Relaxed structures from a DFT study of atomic F adsorbed on Si-terminated tetragonal WSi2(112) precovered with 16.9 Si per nm²

They can include metastable forms and reference structures, such as a clean host or a free molecule. Learned potentials proposed many of the starting structures, and made any amorphous part.

A slab (Si81W24), relaxed in rev-vdW-DF2 with the first 48 atoms held:
105
Lattice="12.8777 0 0 -3.2607 9.6582 0 0 0 25" pbc="T T F"
Si 3.079 3.092 6
Si 9.518 3.092 6
Si -0.154 6.311 6
Si 6.285 6.311 6
Si 3.051 9.531 6
Si 9.49 9.531 6
Si 5.51 2.3 6.67
Si 11.949 2.3 6.67
Si 2.276 5.519 6.67
Si 8.715 5.519 6.67
Si -0.957 8.739 6.67
Si 5.482 8.739 6.67
W 1.479 1.485 7.322
W 7.918 1.485 7.322
W 4.685 4.705 7.322
W 11.124 4.705 7.322
W 1.451 7.924 7.322
W 7.89 7.924 7.322
Si 3.887 0.671 7.973
Si 10.326 0.671 7.973
Si 0.654 3.89 7.973
Si 7.093 3.89 7.973
Si 3.86 7.109 7.973
Si 10.299 7.109 7.973
Si 3.085 3.098 8.643
Si 9.524 3.098 8.643
Si -0.148 6.317 8.643
Si 6.29 6.317 8.643
Si 3.057 9.537 8.643
Si 9.496 9.537 8.643
W 5.493 2.283 9.294
W 11.932 2.283 9.294
W 2.26 5.503 9.294
W 8.699 5.503 9.294
W -0.973 8.722 9.294
W 5.465 8.722 9.294
Si 1.462 1.468 9.946
Si 7.901 1.468 9.946
Si 4.668 4.688 9.946
Si 11.107 4.688 9.946
Si 1.435 7.907 9.946
Si 7.874 7.907 9.946
Si 3.893 0.676 10.616
Si 10.332 0.676 10.616
Si 0.66 3.896 10.616
Si 7.099 3.896 10.616
Si 3.866 7.115 10.616
Si 10.304 7.115 10.616
W 3.074 3.104 11.294
W 9.527 3.082 11.293
W -0.167 6.308 11.28
W 6.285 6.315 11.318
W 3.036 9.514 11.305
W 9.482 9.525 11.294
Si 11.923 2.293 11.933
Si 2.274 5.509 11.928
Si 8.718 5.496 11.93
Si -0.991 8.74 11.906
Si 5.478 8.746 11.925
Si 5.516 2.265 11.983
Si 11.158 4.667 12.512
Si 1.449 1.488 12.629
Si 4.682 4.743 12.57
Si 1.432 7.921 12.65
Si 7.871 7.921 12.612
Si 7.847 1.453 12.745
W 3.795 0.657 13.223
W 0.657 3.943 13.238
W 7.161 3.914 13.205
W 10.361 0.657 13.27
W 10.356 7.078 13.296
W 3.884 7.171 13.264
Si 3.272 3.072 13.788
Si -0.147 6.274 13.805
Si 9.561 3.084 13.866
Si 6.183 6.204 13.925
Si 2.918 9.526 13.905
Si 9.5 9.503 13.855
Si -0.44 2.056 14.581
Si 8.379 6.04 14.595
Si 2.086 6.075 14.607
Si 5.126 9.265 14.611
Si -0.612 8.498 14.671
Si 5.405 3.394 14.879
Si 10.633 5.04 14.95
Si 2.663 1.286 15.535
Si 7.536 9.041 15.541
Si 7.896 3.279 15.677
Si 1.965 3.575 15.654
Si 4.535 6.602 15.704
Si 9.715 7.978 15.771
Si 4.88 0.524 15.867
Si 10.066 1.724 15.968
Si -0.264 4.318 16.024
Si 8.89 5.208 16.822
Si 1.035 6.243 16.776
Si 8.243 0.556 16.904
Si 0.327 8.445 16.9
Si 6.358 1.945 17.029
Si 12.155 2.136 16.983
Si 3.116 5.148 16.996
Si 5.84 8.047 17.032
Si -1.835 9.551 17.077
Si 5.22 4.061 17.23
Si 6.697 5.886 17.192

A slab (Si81W24), relaxed in rev-vdW-DF2 with the first 48 atoms held:
105
Lattice="12.8777 0 0 -3.2607 9.6582 0 0 0 25" pbc="T T F"
Si 3.079 3.092 6
Si 9.518 3.092 6
Si -0.154 6.311 6
Si 6.285 6.311 6
Si 3.051 9.531 6
Si 9.49 9.531 6
Si 5.51 2.3 6.67
Si 11.949 2.3 6.67
Si 2.276 5.519 6.67
Si 8.715 5.519 6.67
Si -0.957 8.739 6.67
Si 5.482 8.739 6.67
W 1.479 1.485 7.322
W 7.918 1.485 7.322
W 4.685 4.705 7.322
W 11.124 4.705 7.322
W 1.451 7.924 7.322
W 7.89 7.924 7.322
Si 3.887 0.671 7.973
Si 10.326 0.671 7.973
Si 0.654 3.89 7.973
Si 7.093 3.89 7.973
Si 3.86 7.109 7.973
Si 10.299 7.109 7.973
Si 3.085 3.098 8.643
Si 9.524 3.098 8.643
Si -0.148 6.317 8.643
Si 6.29 6.317 8.643
Si 3.057 9.537 8.643
Si 9.496 9.537 8.643
W 5.493 2.283 9.294
W 11.932 2.283 9.294
W 2.26 5.503 9.294
W 8.699 5.503 9.294
W -0.973 8.722 9.294
W 5.465 8.722 9.294
Si 1.462 1.468 9.946
Si 7.901 1.468 9.946
Si 4.668 4.688 9.946
Si 11.107 4.688 9.946
Si 1.435 7.907 9.946
Si 7.874 7.907 9.946
Si 3.893 0.676 10.616
Si 10.332 0.676 10.616
Si 0.66 3.896 10.616
Si 7.099 3.896 10.616
Si 3.866 7.115 10.616
Si 10.304 7.115 10.616
W 3.076 3.075 11.269
W 9.517 3.099 11.286
W -0.169 6.322 11.276
W 6.277 6.301 11.288
W 3.035 9.517 11.315
W 9.481 9.507 11.268
Si 5.532 2.288 11.907
Si 2.282 5.502 11.898
Si 8.705 5.509 11.924
Si -0.98 8.757 11.895
Si 5.444 8.753 11.913
Si 11.952 2.275 11.983
Si 11.12 4.725 12.534
Si 4.676 4.68 12.635
Si 1.47 1.516 12.701
Si 1.46 7.926 12.671
Si 7.882 7.906 12.666
Si 7.871 1.426 12.771
W 3.894 0.698 13.227
W 10.312 0.664 13.238
W 0.703 3.952 13.235
W 7.171 3.902 13.261
W 3.884 7.114 13.274
W 10.302 7.14 13.343
Si 9.603 9.637 13.743
Si 3.185 3.131 13.819
Si 9.614 3.072 13.806
Si -0.191 6.264 13.812
Si 6.199 6.151 13.892
Si 6.214 0.033 13.955
Si 5.962 8.457 14.516
Si 2.075 5.811 14.557
Si -0.516 8.553 14.57
Si 5.528 2.448 14.664
Si 8.476 5.887 14.653
Si -1.179 3.71 14.952
Si 11.699 0.619 15.618
Si 3.065 1.267 15.635
Si 1.512 3.218 15.618
Si 9.393 1.316 15.674
Si 7.941 3.361 15.683
Si -1.889 5.884 15.681
Si 4.567 6.039 15.694
Si 3.362 8.21 15.759
Si 9.715 8.236 15.792
Si -0.381 7.467 16.734
Si 1.831 6.717 16.817
Si 6.072 7.628 16.788
Si 6.615 1.879 16.944
Si 4.497 2.668 16.912
Si 2.997 4.642 16.884
Si 8.249 6.783 16.917
Si 9.34 4.727 17.03
Si -1.552 9.504 17.007
Si 0.208 1.887 17.132
Si 10.879 2.739 17.071
Si 4.787 9.599 17.063

A slab (FSi81W24), relaxed in rev-vdW-DF2 with the first 48 atoms held:
106
Lattice="12.8777 0 0 -3.2607 9.6582 0 0 0 27.5" pbc="T T F"
Si 3.079 3.092 6
Si 9.518 3.092 6
Si -0.154 6.311 6
Si 6.285 6.311 6
Si 3.051 9.531 6
Si 9.49 9.531 6
Si 5.51 2.3 6.67
Si 11.949 2.3 6.67
Si 2.276 5.519 6.67
Si 8.715 5.519 6.67
Si -0.957 8.739 6.67
Si 5.482 8.739 6.67
W 1.479 1.485 7.322
W 7.918 1.485 7.322
W 4.685 4.705 7.322
W 11.124 4.705 7.322
W 1.451 7.924 7.322
W 7.89 7.924 7.322
Si 3.887 0.671 7.973
Si 10.326 0.671 7.973
Si 0.654 3.89 7.973
Si 7.093 3.89 7.973
Si 3.86 7.109 7.973
Si 10.299 7.109 7.973
Si 3.085 3.098 8.643
Si 9.524 3.098 8.643
Si -0.148 6.317 8.643
Si 6.29 6.317 8.643
Si 3.057 9.537 8.643
Si 9.496 9.537 8.643
W 5.493 2.283 9.294
W 11.932 2.283 9.294
W 2.26 5.503 9.294
W 8.699 5.503 9.294
W -0.973 8.722 9.294
W 5.465 8.722 9.294
Si 1.462 1.468 9.946
Si 7.901 1.468 9.946
Si 4.668 4.688 9.946
Si 11.107 4.688 9.946
Si 1.435 7.907 9.946
Si 7.874 7.907 9.946
Si 3.893 0.676 10.616
Si 10.332 0.676 10.616
Si 0.66 3.896 10.616
Si 7.099 3.896 10.616
Si 3.866 7.115 10.616
Si 10.304 7.115 10.616
W 3.082 3.112 11.319
W 9.531 3.075 11.304
W -0.176 6.311 11.28
W 6.294 6.324 11.284
W 3.037 9.515 11.295
W 9.482 9.526 11.298
Si 11.927 2.29 11.938
Si 2.264 5.505 11.937
Si 8.72 5.479 11.937
Si -1.002 8.741 11.911
Si 5.472 8.75 11.912
Si 5.522 2.262 12.02
Si 11.161 4.655 12.537
Si 4.684 4.77 12.501
Si 1.42 7.919 12.637
Si 7.893 7.925 12.587
Si 1.458 1.5 12.652
Si 7.844 1.457 12.747
W 3.797 0.649 13.231
W 0.663 3.942 13.228
W 7.172 3.922 13.195
W 3.862 7.185 13.228
W 10.361 0.642 13.279
W 10.349 7.061 13.311
Si 3.449 3.073 13.847
Si -0.157 6.253 13.808
Si 6.194 6.266 13.844
Si 9.566 3.072 13.902
Si 2.891 9.521 13.893
Si 9.504 9.501 13.866
Si -0.435 2.058 14.583
Si 8.351 6.045 14.605
Si 2.078 6.093 14.618
Si 5.088 9.259 14.565
Si -0.616 8.488 14.669
Si 5.417 4.034 15.016
Si 10.616 5.031 15.029
Si 2.687 1.296 15.529
Si 7.519 8.948 15.498
Si 1.982 3.57 15.62
Si 4.534 6.388 15.604
Si 7.803 3.204 15.662
Si 9.74 7.98 15.776
Si 4.877 0.492 15.888
Si 10.054 1.612 16.012
Si -0.253 4.309 16.049
Si 8.793 5.132 16.739
Si 1.094 6.2 16.817
Si 8.288 0.246 16.927
Si 5.943 7.728 16.931
Si 0.334 8.405 16.886
Si 6.462 1.799 17.033
Si -0.701 2.1 16.975
Si 3.174 5.041 17.044
Si -1.817 9.56 17.059
Si 5.387 3.945 17.448
Si 6.892 5.793 17.963
F 7.145 5.908 19.565

A slab (FSi81W24), relaxed in rev-vdW-DF2 with the first 48 atoms held:
106
Lattice="12.8777 0 0 -3.2607 9.6582 0 0 0 27.5" pbc="T T F"
Si 3.079 3.092 6
Si 9.518 3.092 6
Si -0.154 6.311 6
Si 6.285 6.311 6
Si 3.051 9.531 6
Si 9.49 9.531 6
Si 5.51 2.3 6.67
Si 11.949 2.3 6.67
Si 2.276 5.519 6.67
Si 8.715 5.519 6.67
Si -0.957 8.739 6.67
Si 5.482 8.739 6.67
W 1.479 1.485 7.322
W 7.918 1.485 7.322
W 4.685 4.705 7.322
W 11.124 4.705 7.322
W 1.451 7.924 7.322
W 7.89 7.924 7.322
Si 3.887 0.671 7.973
Si 10.326 0.671 7.973
Si 0.654 3.89 7.973
Si 7.093 3.89 7.973
Si 3.86 7.109 7.973
Si 10.299 7.109 7.973
Si 3.085 3.098 8.643
Si 9.524 3.098 8.643
Si -0.148 6.317 8.643
Si 6.29 6.317 8.643
Si 3.057 9.537 8.643
Si 9.496 9.537 8.643
W 5.493 2.283 9.294
W 11.932 2.283 9.294
W 2.26 5.503 9.294
W 8.699 5.503 9.294
W -0.973 8.722 9.294
W 5.465 8.722 9.294
Si 1.462 1.468 9.946
Si 7.901 1.468 9.946
Si 4.668 4.688 9.946
Si 11.107 4.688 9.946
Si 1.435 7.907 9.946
Si 7.874 7.907 9.946
Si 3.893 0.676 10.616
Si 10.332 0.676 10.616
Si 0.66 3.896 10.616
Si 7.099 3.896 10.616
Si 3.866 7.115 10.616
Si 10.304 7.115 10.616
W 3.079 3.086 11.296
W 9.514 3.077 11.295
W -0.186 6.312 11.269
W 6.287 6.311 11.321
W 3.056 9.518 11.292
W 9.473 9.529 11.299
Si 5.537 2.249 11.907
Si 11.953 2.285 11.926
Si 8.693 5.478 11.924
Si 5.473 8.746 11.925
Si -0.998 8.759 11.899
Si 2.266 5.466 11.956
Si 11.155 4.667 12.461
Si 4.606 4.785 12.555
Si 1.429 7.925 12.608
Si 7.896 7.909 12.564
Si 7.843 1.481 12.749
Si 1.545 1.572 12.723
W 3.855 0.626 13.236
W 0.62 3.97 13.239
W 3.862 7.189 13.24
W 10.378 0.66 13.346
W 7.154 3.914 13.26
W 10.335 7.051 13.314
Si 9.593 3.09 13.819
Si -0.089 6.35 13.773
Si 9.562 9.459 13.816
Si 6.117 6.205 13.928
Si 2.888 9.48 13.902
Si 4.52 2.966 14.056
Si -0.393 1.977 14.554
Si 8.384 5.943 14.559
Si 5.069 9.41 14.614
Si 2.133 6.04 14.658
Si -0.696 8.487 14.66
Si 11.072 4.854 14.851
Si 7.456 8.47 15.192
Si 2.322 3.643 15.288
Si 2.748 1.312 15.448
Si 6.38 3.282 15.685
Si 4.488 6.695 15.697
Si 9.736 7.831 15.778
Si 4.742 0.104 15.914
Si 10.124 1.688 15.962
Si 8.718 3.723 16.021
Si 0.054 4.086 16.195
Si 1.13 6.131 16.843
Si 8.407 0.401 16.925
Si -1.95 9.628 16.874
Si 6.313 1.393 17.029
Si -0.582 1.908 16.953
Si 3.231 5.042 17.044
Si 5.624 5.034 17.027
Si 8.749 5.915 16.956
Si 5.982 7.91 17.035
Si 0.076 8.214 16.957
F 5.79 1.791 18.517
Si 6.956 6.314 18.556

A slab (FSi81W24), relaxed in rev-vdW-DF2 with the first 48 atoms held:
106
Lattice="12.8777 0 0 -3.2607 9.6582 0 0 0 27.5" pbc="T T F"
Si 3.079 3.092 6
Si 9.518 3.092 6
Si -0.154 6.311 6
Si 6.285 6.311 6
Si 3.051 9.531 6
Si 9.49 9.531 6
Si 5.51 2.3 6.67
Si 11.949 2.3 6.67
Si 2.276 5.519 6.67
Si 8.715 5.519 6.67
Si -0.957 8.739 6.67
Si 5.482 8.739 6.67
W 1.479 1.485 7.322
W 7.918 1.485 7.322
W 4.685 4.705 7.322
W 11.124 4.705 7.322
W 1.451 7.924 7.322
W 7.89 7.924 7.322
Si 3.887 0.671 7.973
Si 10.326 0.671 7.973
Si 0.654 3.89 7.973
Si 7.093 3.89 7.973
Si 3.86 7.109 7.973
Si 10.299 7.109 7.973
Si 3.085 3.098 8.643
Si 9.524 3.098 8.643
Si -0.148 6.317 8.643
Si 6.29 6.317 8.643
Si 3.057 9.537 8.643
Si 9.496 9.537 8.643
W 5.493 2.283 9.294
W 11.932 2.283 9.294
W 2.26 5.503 9.294
W 8.699 5.503 9.294
W -0.973 8.722 9.294
W 5.465 8.722 9.294
Si 1.462 1.468 9.946
Si 7.901 1.468 9.946
Si 4.668 4.688 9.946
Si 11.107 4.688 9.946
Si 1.435 7.907 9.946
Si 7.874 7.907 9.946
Si 3.893 0.676 10.616
Si 10.332 0.676 10.616
Si 0.66 3.896 10.616
Si 7.099 3.896 10.616
Si 3.866 7.115 10.616
Si 10.304 7.115 10.616
W 3.08 3.104 11.322
W 9.541 3.071 11.312
W -0.171 6.316 11.309
W 6.284 6.319 11.261
W 3.04 9.52 11.288
W 9.485 9.529 11.307
Si 11.929 2.288 11.95
Si 2.263 5.503 11.929
Si 8.721 5.473 11.904
Si -1.004 8.743 11.907
Si 5.471 8.752 11.913
Si 5.53 2.261 12.005
Si 4.684 4.756 12.506
Si 11.161 4.654 12.568
Si 1.435 7.925 12.614
Si 7.872 7.918 12.596
Si 1.464 1.5 12.663
Si 7.861 1.459 12.761
W 3.812 0.643 13.223
W 7.179 3.923 13.187
W 3.84 7.18 13.215
W 10.372 0.635 13.288
W 0.69 3.953 13.272
W 10.319 7.059 13.274
Si 3.443 3.066 13.849
Si 6.15 6.275 13.818
Si 9.578 3.073 13.925
Si -0.208 6.253 13.885
Si 2.931 9.521 13.866
Si 9.523 9.468 13.884
Si 8.312 6.005 14.451
Si -0.438 2.045 14.595
Si 2.122 5.998 14.613
Si -0.7 8.511 14.564
Si 5.117 9.239 14.591
Si 5.43 4.011 14.995
Si 10.553 5.089 15.114
Si 2.742 1.25 15.531
Si 4.549 6.4 15.607
Si 7.557 8.989 15.562
Si 7.852 3.284 15.687
Si 1.991 3.487 15.664
Si 4.955 0.519 15.84
Si 9.688 7.797 15.809
Si -0.253 4.338 15.987
Si 10.051 1.633 16.051
Si 8.665 5.413 16.675
Si 1.18 6.161 16.806
Si -1.487 9.149 16.833
Si 8.302 0.206 16.944
Si 6.512 1.843 17.022
Si -0.68 2.133 16.971
Si 3.239 4.976 17.033
Si 6.009 7.675 16.96
Si 0.728 8.434 17.206
Si 5.524 4.04 17.424
Si 6.945 5.859 18.31
F 1.29 8.807 18.696

A slab (Si81W24), relaxed in rev-vdW-DF2 with the first 48 atoms held:
105
Lattice="12.8777 0 0 -3.2607 9.6582 0 0 0 27.5" pbc="T T F"
Si 3.079 3.092 6
Si 9.518 3.092 6
Si -0.154 6.311 6
Si 6.285 6.311 6
Si 3.051 9.531 6
Si 9.49 9.531 6
Si 5.51 2.3 6.67
Si 11.949 2.3 6.67
Si 2.276 5.519 6.67
Si 8.715 5.519 6.67
Si -0.957 8.739 6.67
Si 5.482 8.739 6.67
W 1.479 1.485 7.322
W 7.918 1.485 7.322
W 4.685 4.705 7.322
W 11.124 4.705 7.322
W 1.451 7.924 7.322
W 7.89 7.924 7.322
Si 3.887 0.671 7.973
Si 10.326 0.671 7.973
Si 0.654 3.89 7.973
Si 7.093 3.89 7.973
Si 3.86 7.109 7.973
Si 10.299 7.109 7.973
Si 3.085 3.098 8.643
Si 9.524 3.098 8.643
Si -0.148 6.317 8.643
Si 6.29 6.317 8.643
Si 3.057 9.537 8.643
Si 9.496 9.537 8.643
W 5.493 2.283 9.294
W 11.932 2.283 9.294
W 2.26 5.503 9.294
W 8.699 5.503 9.294
W -0.973 8.722 9.294
W 5.465 8.722 9.294
Si 1.462 1.468 9.946
Si 7.901 1.468 9.946
Si 4.668 4.688 9.946
Si 11.107 4.688 9.946
Si 1.435 7.907 9.946
Si 7.874 7.907 9.946
Si 3.893 0.676 10.616
Si 10.332 0.676 10.616
Si 0.66 3.896 10.616
Si 7.099 3.896 10.616
Si 3.866 7.115 10.616
Si 10.304 7.115 10.616
W 3.081 3.109 11.312
W 9.536 3.075 11.312
W -0.176 6.31 11.282
W 6.291 6.321 11.271
W 3.039 9.518 11.294
W 9.482 9.522 11.301
Si 11.93 2.29 11.939
Si 2.263 5.507 11.934
Si 8.727 5.478 11.923
Si -0.999 8.739 11.907
Si 5.469 8.751 11.913
Si 5.526 2.259 12.013
Si 4.681 4.764 12.5
Si 11.162 4.654 12.565
Si 1.42 7.919 12.637
Si 7.884 7.922 12.59
Si 1.459 1.493 12.655
Si 7.852 1.457 12.76
W 3.803 0.649 13.222
W 0.679 3.934 13.231
W 7.175 3.924 13.193
W 3.854 7.184 13.221
W 10.366 0.64 13.286
W 10.358 7.063 13.315
Si 3.424 3.073 13.829
Si -0.161 6.238 13.819
Si 6.167 6.266 13.828
Si 9.576 3.075 13.923
Si 2.898 9.522 13.898
Si 9.512 9.486 13.876
Si 8.336 6.037 14.497
Si -0.445 2.051 14.571
Si 2.085 6.09 14.627
Si 5.098 9.233 14.575
Si -0.612 8.489 14.658
Si 5.414 4.02 14.999
Si 10.575 5.061 15.123
Si 2.711 1.293 15.525
Si 7.529 8.927 15.502
Si 2.006 3.573 15.639
Si 4.547 6.403 15.607
Si 7.829 3.245 15.683
Si 9.736 7.924 15.797
Si 4.904 0.516 15.901
Si 10.055 1.595 16.027
Si -0.23 4.297 16.047
Si 8.667 5.318 16.687
Si 1.139 6.185 16.837
Si 8.313 0.181 16.935
Si 0.358 8.399 16.87
Si -0.68 2.075 16.962
Si 6.02 7.651 16.958
Si -1.809 9.545 17.017
Si 6.506 1.815 17.053
Si 3.24 5.027 17.055
Si 5.513 4.03 17.434
Si 6.953 5.83 18.306
